With LAK on r²SCAN geometries, we obtain for an O atom (bonded to 4 In; 3.11 Å from the defect) at an O vacancy (charge +2; the missing O was bonded to 4 In; nearest metals In at 2.2 Å, In at 2.2 Å, In at 2.7 Å, In at 3.4 Å and In at 3.7 Å) in amorphous In-Ga-Zn oxide (In:Ga:Zn = 4:1:1) (remark: such values missed their lab check; a learned potential made the glass; includes a lasting rearrangement of the glass) a ¹⁷O NMR quadrupolar coupling parameter C_Q of -1.71 MHz. Calculations on a 4-layer WS<sub>2</sub> nanosheet with AbA–BcB–AbA–BcB interlayer registry (stacking written from the bottom layer up, anion sites capitalized) with HSE06 on r²SCAN+rVV10 geometries (remark: not checked against measurements) yield a V_2 − V_1 (mean electrostatic potential at each layer's atoms, layers numbered from the bottom) of -41.5 mV, a V_3 − V_2 (mean electrostatic potential at each layer's atoms, layers numbered from the bottom) of 48.5 mV and a V_4 − V_3 (mean electrostatic potential at each layer's atoms, layers numbered from the bottom) of -54.0 mV.